First-principles data

| crystal | space group | case | measured | method | remark | computed electronic band gap [eV] |
|---|---|---|---|---|---|---|
| ZnTe | - | - | band gap = 2.28 eV (cubic, 300 K, direct) | PBEsol | - | 1.27 |
| cubic Ag3Ga | Pm-3m | - | - | HSE06 | - | 0.00 |
| tetragonal CsPbBr3 | P4/mbm | -2% [001] uniaxial strain | - | HSE06 | - | 2.52 |
| orthorhombic In7Zn5 | Pmm2 | with the lattice vectors of In7Sn5 | - | HSE06 | - | 0.00 |
| triclinic InGa3Al2As2Sb4 | P1 | +2% [010] uniaxial strain | - | LDA | doubtful: the gap is so narrow that the bands may be crossed or inverted | 0.07 |
| FeGeAl | I4mm | - | - | PBEsol+SOC | - | 0.00 |
| C6H6BFO2 | P21/c | -1% biaxial strain in the (010) plane | - | r²SCAN | - | 4.15 |
| MoS2 | P-6m2 | +3% biaxial strain in the (0001) plane, other dimensions held | - | HSE06+D3 | - | 1.07 |
| orthorhombic Sr2PdGa3 | Fmmm | - | - | vdW-DF-C09 | - | 0.00 |
| tetragonal Ti4AuIn3 | P4/mmm | - | - | PBEsol | - | 0.00 |
| tetragonal CuAlSe2 | P42/m | - | CuAlSe2 (chalcopyrite, I-42d): band gap = 2.67 eV (298 K) | PBE0-1/3 | - | 4.91 |
| Al8C2S7O | Cm | -1.5% biaxial strain in the (010) plane | - | AM05 | - | 2.11 |
| CoI3 | C2/m | +1.6% uniaxial strain along [010] | - | SCAN0 | - | 2.56 |
| monoclinic Cu2In3Bi2 | C2/m | - | - | HSE12 | - | 0.00 |
| orthorhombic In2Ga2PAsSb2 | Amm2 | - | - | HSE06 | - | 0.22 |
| cubic DyNi2Pb | Fm-3m | - | - | HSE06 | - | 0.00 |